Computed values

At the GGA-PBE level, BeCoP in Pnma shows a largest atom-resolved magnetic moment of 0.11 μ_B, a J_s of 0.04 T, an absolute spin polarisation at the Fermi level of 7 % and an energy advantage of parallel spin alignment over the best alternative arrangement of 1 meV per magnetic atom.
According to r²SCAN, AuCu2KF8 in C2/m has a net magnetic moment μ of 0.00 μB/atom.